Simulation summary

At the r2SCAN meta-GGA level, Hf₄N₆Y in Cmcm, No. 63 shows a compression modulus of 228 GPa.